Calculations on the neutral Zrᵢ defect in HfZr₃Au₆In₆ in Fmm2, no. 42 (32-atom simulation cell, with respect to the elemental phases) with r²SCAN (remark: doubtful: it includes the strain energy of another functional's geometry) yield a formation enthalpy of 0.36 eV.
As measured, KCl (Fm-3m) has an ionisation energy of 8.72 eV (photoelectric threshold). With HSE06@PBE, we obtain for the CsCl-type KCl(110) surface (slab thickness = 13.6 Å) a VBM depth below vacuum of 6.57 eV.
With optB88-vdW, we obtain for the Ga_Si defect (site 3 of 3) in Si₅C₃Ge₂ in Imm2, no. 44 (doped with 10% gallium) (remark: doubtful) a DOS near EF (about ±0.4 eV) of 0.112 states/eV per atom.
Calculations on the In₂GaAs₂Sb(010) surface in Cm, no. 8 (slab thickness = 4.3 Å) with PBEsol yield an E_vac − E_CBM of 3.74 eV.
Calculations on Ba₂SrCaTi₄O₁₂ in I4/mmm, no. 139 with vdW-DF-cx (remark: doubtful: it includes the strain energy of another functional's geometry) yield an energy of mixing ΔE_mix (reference states: BaSrTi₂O₆ and BaCaTi₂O₆, both in space group P4/mmm) of 0.414 meV atom⁻¹.
With WC, we obtain for In₃P₂As in P3m1, no. 156 (remark: doubtful: the gap is so narrow that the bands may be crossed or inverted) a calculated minimum direct band gap of 0.053 eV.
Calculations on a 2D sheet of brucite MgH₂O₂ (2-layer-thick film) with PBE+D3(BJ) yield a cleavage energy Ecl of 0.61 J m-2.
With vdW-DF, we obtain for the (111) surface of L12 Fe3Ni in Pm-3m (8.0 Å film) a magnetic moment of 2.08 μ_B/atom.